| crystal | space group | case | method | remark | result |
|---|---|---|---|---|---|
| cubic GaAs | - | N_i defect, q = -1 | DFT (r2SCAN) | such values missed their lab check; one k-point can split like atoms by about 0.3 eV | initial-state As 3d core-level binding energy shift relative to the pristine crystal for an atom 1.8 Å from the defect center -0.83 eV; initial-state As 3d core-level binding-energy shift relative to the perfect crystal, averaged over 3 atoms 3.4 Å from the defect center -0.32 eV; initial-state As 3d core-level binding energy shift relative to the pristine crystal for an atom 3.5 Å from the defect center -0.31 eV; initial-state As 3d core-level binding energy shift relative to the pristine crystal for an atom 3.9 Å from the defect center -0.12 eV; initial-state As 3d core-level binding energy shift relative to the pristine crystal for an atom 4.0 Å from the defect center -0.32 eV; initial-state As 3d core-level binding-energy shift relative to the perfect crystal, averaged over 2 atoms 4.1 Å from the defect center -0.15 eV |
| CuAu-I ordered InGaAs2 | P-4m2 | interstitial As, In and Ga in alternate (001) planes (the real alloy is mostly random), charge +1 | DFT (r2SCAN) | such values missed their lab check; one k-point can split like atoms by about 0.3 eV | initial-state As 3d core-level binding energy shift relative to the pristine crystal for an atom 1.2 Å from the defect center 0.62 eV; initial-state ΔE_B(As 3d), defective minus perfect crystal, for a single atom 2.8 Å from the defect centre (lower signed value of 2 site types there) 0.19 eV; initial-state chemical shift of the arsenic 3d binding energy, referenced to the perfect lattice, for the atom with the higher value of 2 distinct kinds lying 2.8 Å from the centre of the defect 0.58 eV; initial-state As 3d core-level binding energy shift relative to the pristine crystal for an atom 2.9 Å from the defect center 0.46 eV; initial-state As 3d core-level binding energy shift relative to the pristine crystal for an atom 3.1 Å from the defect center 0.36 eV; initial-state As 3d core-level binding energy shift relative to the pristine crystal for an atom 4.6 Å from the defect center 0.21 eV |
| c-BAs | - | As_B defect, q = 0 | DFT (r2SCAN) | such values missed their lab check | initial-state As 3d core-level binding energy shift relative to the pristine crystal for an atom 0.0 Å from the defect center 0.17 eV; initial-state As 3d core-level binding energy shift relative to the pristine crystal, averaged over 3 atoms at 2.4 Å from the defect center (lower value of 2 inequivalent site types at that distance) 0.09 eV; initial-state chemical shift of the arsenic 3d binding energy, referenced to the perfect lattice, for the atom with the higher value of 2 distinct kinds lying 2.4 Å from the centre of the defect 0.40 eV |